DFT results

When a Zn atom (bonded to 5 O; 2.70 Å from the defect) at interstitial H (charge +1; as a hydroxyl; nearest metals Ga at 2.3 Å, Zn at 2.6 Å, Zn at 2.7 Å, Ga at 2.9 Å and In at 3.1 Å) in InGaZnO4 in a low-density amorphous state at 5.53 g/cm³ is calculated with r²SCAN (remark: not checked against measurements; a learned potential made the glass; without the cell's charged background, about 0.2 eV higher per unit of positive charge; with the core hole its sign may differ), the Zn 1s binding energy shift in the initial-state approximation, relative to the Zn mean in the pristine film is 0.12 eV and the initial-state contribution to the Zn 1s binding energy shift, referenced to the same atom with no defect present is 0.67 eV. When a Zn atom (bonded to 3 O and 1 H; to 4 O without the defect; 1.71 Å from the defect) at an O vacancy holding one H (charge +1; as H on metal; the missing O was bonded to 1 In, 1 Ga and 2 Zn; nearest metals Zn at 1.9 Å, Zn at 2.0 Å, Ga at 2.9 Å, Ga at 3.0 Å and In at 3.7 Å) in amorphous In-Ga-Zn-O (In:Ga:Zn = 4:2:3) is calculated with r²SCAN (remark: not checked against measurements; a learned potential made the glass; includes a lasting rearrangement of the glass; without the cell's charged background, about 0.2 eV higher per unit of positive charge; with the core hole its sign may differ), the Zn 1s binding energy shift in the initial-state approximation, relative to the Zn mean in the pristine film is 0.58 eV and the initial-state contribution to the Zn 1s binding energy shift, referenced to the same atom with no defect present is 0.50 eV. When a Zn atom (bonded to 4 O; 3.61 Å from the defect) at interstitial H (charge +1; as a hydroxyl; nearest metals Zn at 2.6 Å, Ga at 2.7 Å, Zn at 2.8 Å, Zn at 2.8 Å and In at 2.9 Å) in amorphous In-Ga-Zn-O (In:Ga:Zn = 5:1:6) is calculated with r²SCAN (remark: not checked against measurements; a learned potential made the glass; without the cell's charged background, about 0.2 eV higher per unit of positive charge; with the core hole its sign may differ), the Zn 1s binding energy shift in the initial-state approximation, relative to the Zn mean in the pristine film is 0.05 eV and the initial-state contribution to the Zn 1s binding energy shift, referenced to the same atom with no defect present is 0.05 eV. When a Zn atom (bonded to 4 O; to 5 O without the defect; 2.09 Å from the defect) at an O vacancy (charge +2; the missing O was bonded to 3 In and 1 Zn; nearest metals Zn at 2.1 Å, In at 2.4 Å, In at 2.7 Å, In at 2.8 Å and Ga at 3.2 Å) in amorphous In-Ga-Zn oxide (In:Ga:Zn = 4:1:1) is calculated with r²SCAN (remark: not checked against measurements; a learned potential made the glass; includes a lasting rearrangement of the glass; without the cell's charged background, about 0.2 eV higher per unit of positive charge; with the core hole its sign may differ), the Zn 1s binding energy shift in the initial-state approximation, relative to the Zn mean in the pristine film is 0.29 eV and the initial-state contribution to the Zn 1s binding energy shift, referenced to the same atom with no defect present is 0.42 eV. When a Zn atom (bonded to 3 O and 2 H; to 4 O without the defect; 1.91 Å from the defect) at an O vacancy holding two H (charge 0; as two H on metals; the missing O was bonded to 1 In, 1 Ga and 2 Zn; nearest metals In at 1.9 Å, Zn at 2.4 Å, Zn at 2.4 Å, Ga at 2.7 Å and Zn at 3.4 Å) in amorphous In-Ga-Zn oxide (In:Ga:Zn = 1:1:2) is calculated with r²SCAN (remark: not checked against measurements; a learned potential made the glass; includes a lasting rearrangement of the glass; with the core hole its sign may differ), the Zn 1s binding energy shift in the initial-state approximation, relative to the Zn mean in the pristine film is 0.91 eV and the initial-state contribution to the Zn 1s binding energy shift, referenced to the same atom with no defect present is 0.74 eV. We ran r²SCAN on a Zn atom (bonded to 4 O; 3.86 Å from the defect) at interstitial H (charge -1; as H on metal; nearest metals Zn at 1.7 Å, Zn at 1.8 Å, In at 2.1 Å, In at 3.1 Å and In at 3.3 Å) in amorphous In-Ga-Zn-O (In:Ga:Zn = 2:1:1) (remark: not checked against measurements; a learned potential made the glass; usually not the lowest form at this charge; without the cell's charged background, about 0.2 eV higher per unit of positive charge; with the core hole its sign may differ) and found that its Zn 1s binding energy shift in the initial-state approximation, relative to the Zn mean in the pristine film is 0.20 eV and its initial-state contribution to the Zn 1s binding energy shift, referenced to the same atom with no defect present is -0.12 eV. We ran r²SCAN on a Zn atom (bonded to 5 O; 2.67 Å from the defect) at interstitial H (charge +1; as a hydroxyl; nearest metals Zn at 2.4 Å, Zn at 2.5 Å, Zn at 2.6 Å, Zn at 2.6 Å and Zn at 2.7 Å) in amorphous In-Zn mixed oxide with a molar In-to-Zn ratio of 1:5 (remark: not checked against measurements; a learned potential made the glass; includes a lasting rearrangement of the glass; without the cell's charged background, about 0.2 eV higher per unit of positive charge; with the core hole its sign may differ) and found that its Zn 1s binding energy shift in the initial-state approximation, relative to the Zn mean in the pristine film is -0.43 eV and its initial-state contribution to the Zn 1s binding energy shift, referenced to the same atom with no defect present is 0.00 eV. When a Zn atom (with a share of the trapped electrons; neighbours O at 1.97, 1.99 and 2.14 Å; nearest metal Zn at 2.54 Å; 1.82 Å from the defect) at an O vacancy (charge 0; the missing O was bonded to 1 In and 3 Zn; nearest metals Zn at 1.4 Å, Zn at 1.8 Å, In at 2.0 Å, Zn at 2.5 Å and Zn at 3.1 Å) in amorphous In-Zn mixed oxide with a molar In-to-Zn ratio of 1:3 is calculated with r²SCAN (remark: not checked against measurements; a learned potential made the glass; the structure isn't a minimum in HSE06; with the core hole its sign may differ), the Zn 1s binding energy shift in the initial-state approximation, relative to the Zn mean in the pristine film is 0.99 eV and the initial-state contribution to the Zn 1s binding energy shift, referenced to the same atom with no defect present is 0.70 eV. When a Zn atom (bonded to 4 O; 2.58 Å from the defect) at interstitial H (charge +1; as a hydroxyl; nearest metals Ga at 2.5 Å, Zn at 2.5 Å, Zn at 2.6 Å, Zn at 2.7 Å and In at 2.8 Å) in amorphous In-Ga-Zn oxide (In:Ga:Zn = 1:1:4) is calculated with r²SCAN (remark: not checked against measurements; a learned potential made the glass; without the cell's charged background, about 0.2 eV higher per unit of positive charge; with the core hole its sign may differ), the Zn 1s binding energy shift in the initial-state approximation, relative to the Zn mean in the pristine film is -0.04 eV and the initial-state contribution to the Zn 1s binding energy shift, referenced to the same atom with no defect present is 0.01 eV. When a Zn atom (bonded to 4 O; 3.38 Å from the defect) at interstitial H (charge -1; as a hydroxyl; nearest metals Zn at 2.3 Å, In at 2.5 Å, In at 2.6 Å, In at 2.8 Å and In at 2.8 Å) in amorphous In-Zn mixed oxide with a molar In-to-Zn ratio of 1:1 is calculated with r²SCAN (remark: not checked against measurements; a learned potential made the glass; metals trap two of the electrons, and in HSE06 such forms are almost never as stable as charge +1; includes a lasting rearrangement of the glass; without the cell's charged background, about 0.2 eV higher per unit of positive charge; with the core hole its sign may differ), the Zn 1s binding energy shift in the initial-state approximation, relative to the Zn mean in the pristine film is 0.17 eV and the initial-state contribution to the Zn 1s binding energy shift, referenced to the same atom with no defect present is 0.17 eV. When a Zn atom (bonded to 4 O; 3.57 Å from the defect) at an O vacancy (charge +2; the missing O was bonded to 2 In and 2 Zn; nearest metals In at 2.2 Å, Zn at 2.3 Å, Zn at 2.4 Å, In at 2.6 Å and Zn at 3.4 Å) in amorphous In-Zn mixed oxide with a molar In-to-Zn ratio of 1:2 is calculated with r²SCAN (remark: not checked against measurements; a learned potential made the glass; includes a lasting rearrangement of the glass; without the cell's charged background, about 0.2 eV higher per unit of positive charge; with the core hole its sign may differ), the Zn 1s binding energy shift in the initial-state approximation, relative to the Zn mean in the pristine film is 0.14 eV and the initial-state contribution to the Zn 1s binding energy shift, referenced to the same atom with no defect present is 0.09 eV. We ran r²SCAN on a Zn atom (bonded to 4 O; 2.83 Å from the defect) at interstitial H (charge -1; as H on metal; nearest metals Zn at 1.6 Å, Zn at 1.9 Å, Zn at 2.8 Å, Zn at 3.0 Å and In at 3.1 Å) in amorphous In-Ga-Zn oxide (In:Ga:Zn = 2:1:3) (remark: not checked against measurements; a learned potential made the glass; the structure isn't a minimum in HSE06; usually not the lowest form at this charge; without the cell's charged background, about 0.2 eV higher per unit of positive charge; with the core hole its sign may differ) and found that its Zn 1s binding energy shift in the initial-state approximation, relative to the Zn mean in the pristine film is 0.07 eV and its initial-state contribution to the Zn 1s binding energy shift, referenced to the same atom with no defect present is 0.15 eV. When a Zn atom (bonded to 4 O; 2.97 Å from the defect) at interstitial H (charge +1; as a hydroxyl; nearest metals Zn at 2.4 Å, Zn at 2.6 Å, Zn at 2.6 Å, Zn at 3.0 Å and Ga at 3.0 Å) in amorphous Ga-Zn mixed oxide with a molar Ga-to-Zn ratio of 1:5 is calculated with r²SCAN (remark: not checked against measurements; a learned potential made the glass; without the cell's charged background, about 0.2 eV higher per unit of positive charge; with the core hole its sign may differ), the Zn 1s binding energy shift in the initial-state approximation, relative to the Zn mean in the pristine film is 0.35 eV and the initial-state contribution to the Zn 1s binding energy shift, referenced to the same atom with no defect present is 0.12 eV. When a Zn atom (bonded to 4 O; 2.59 Å from the defect) at an O vacancy (charge 0; the missing O was bonded to 2 Ga and 2 Zn; nearest metals Ga at 1.6 Å, Ga at 1.7 Å, Zn at 2.6 Å, Zn at 2.8 Å and Zn at 3.3 Å) in amorphous Ga-Zn mixed oxide with a molar Ga-to-Zn ratio of 1:2 is calculated with r²SCAN (remark: not checked against measurements; a learned potential made the glass; includes a lasting rearrangement of the glass; with the core hole its sign may differ), the Zn 1s binding energy shift in the initial-state approximation, relative to the Zn mean in the pristine film is 0.28 eV and the initial-state contribution to the Zn 1s binding energy shift, referenced to the same atom with no defect present is 0.33 eV. When a Zn atom (with a share of the trapped electrons; neighbours O at 1.95, 2.00 and 2.02 Å; nearest metal Zn at 2.62 Å; 1.8 Å from the defect) at an O vacancy (charge 0; the missing O was bonded to 4 Zn; nearest metals Zn at 1.6 Å, Zn at 1.7 Å, Zn at 1.8 Å, Zn at 1.9 Å and Zn at 2.7 Å) in amorphous In-Ga-Zn-O (In:Ga:Zn = 1:3:6) is calculated with r²SCAN (remark: not checked against measurements; a learned potential made the glass; with the core hole its sign may differ), the Zn 1s binding energy shift in the initial-state approximation, relative to the Zn mean in the pristine film is 0.99 eV and the initial-state contribution to the Zn 1s binding energy shift, referenced to the same atom with no defect present is 0.95 eV. When a Zn atom (bonded to 5 O; 2.46 Å from the defect) at interstitial H (charge +1; as a hydroxyl; nearest metals Ga at 2.3 Å, Zn at 2.5 Å, In at 2.5 Å, Ga at 2.6 Å and Zn at 2.9 Å) in amorphous In-Ga-Zn-O (In:Ga:Zn = 2:1:2) is calculated with r²SCAN (remark: not checked against measurements; a learned potential made the glass; without the cell's charged background, about 0.2 eV higher per unit of positive charge; with the core hole its sign may differ), the Zn 1s binding energy shift in the initial-state approximation, relative to the Zn mean in the pristine film is 0.08 eV and the initial-state contribution to the Zn 1s binding energy shift, referenced to the same atom with no defect present is 0.20 eV. We ran r²SCAN on a Zn atom (bonded to 4 O; 3.57 Å from the defect) at an O vacancy holding one H (charge +1; as H on metal; the missing O was bonded to 2 Ga and 1 Zn; nearest metals Ga at 1.9 Å, Zn at 1.9 Å, Ga at 2.4 Å, Ga at 3.7 Å and Zn at 3.9 Å) in amorphous In-Ga-Zn-O (In:Ga:Zn = 1:3:2) (remark: not checked against measurements; a learned potential made the glass; without the cell's charged background, about 0.2 eV higher per unit of positive charge; with the core hole its sign may differ) and found that its Zn 1s binding energy shift in the initial-state approximation, relative to the Zn mean in the pristine film is 0.01 eV and its initial-state contribution to the Zn 1s binding energy shift, referenced to the same atom with no defect present is 0.05 eV. When a Zn atom (bonded to 4 O; 3.78 Å from the defect) at interstitial H (charge -1; as a hydroxyl; nearest metals Zn at 2.3 Å, Zn at 2.4 Å, Ga at 2.5 Å, Ga at 2.6 Å and In at 2.6 Å) in amorphous In-Ga-Zn-O (In:Ga:Zn = 3:1:1) is calculated with r²SCAN (remark: not checked against measurements; a learned potential made the glass; it may ionize in a larger cell; metals trap two of the electrons, and in HSE06 such forms are almost never as stable as charge +1; without the cell's charged background, about 0.2 eV higher per unit of positive charge; with the core hole its sign may differ), the Zn 1s binding energy shift in the initial-state approximation, relative to the Zn mean in the pristine film is 0.10 eV and the initial-state contribution to the Zn 1s binding energy shift, referenced to the same atom with no defect present is 0.13 eV. When a Zn atom (bonded to 4 O; 3.85 Å from the defect) at interstitial H (charge -1; as a hydroxyl; nearest metals Zn at 2.4 Å, Ga at 2.4 Å, Ga at 2.9 Å, Ga at 3.1 Å and Ga at 3.6 Å) in amorphous Ga-Zn oxide (Ga:Zn = 5:1) is calculated with r²SCAN (remark: not checked against measurements; a learned potential made the glass; metals trap two of the electrons, and in HSE06 such forms are almost never as stable as charge +1; includes a lasting rearrangement of the glass; without the cell's charged background, about 0.2 eV higher per unit of positive charge; with the core hole its sign may differ), the Zn 1s binding energy shift in the initial-state approximation, relative to the Zn mean in the pristine film is 0.28 eV and the initial-state contribution to the Zn 1s binding energy shift, referenced to the same atom with no defect present is 0.30 eV. We ran r²SCAN on a Zn atom (bonded to 4 O; 3.77 Å from the defect) at interstitial H (charge -1; as a hydroxyl; nearest metals Ga at 2.2 Å, Ga at 2.4 Å, Zn at 2.4 Å, Zn at 2.6 Å and Zn at 2.7 Å) in amorphous Ga-Zn oxide (Ga:Zn = 1:1) (remark: not checked against measurements; a learned potential made the glass; metals trap two of the electrons, and in HSE06 such forms are almost never as stable as charge +1; includes a lasting rearrangement of the glass; without the cell's charged background, about 0.2 eV higher per unit of positive charge; with the core hole its sign may differ) and found that its Zn 1s binding energy shift in the initial-state approximation, relative to the Zn mean in the pristine film is 0.01 eV and its initial-state contribution to the Zn 1s binding energy shift, referenced to the same atom with no defect present is -0.10 eV.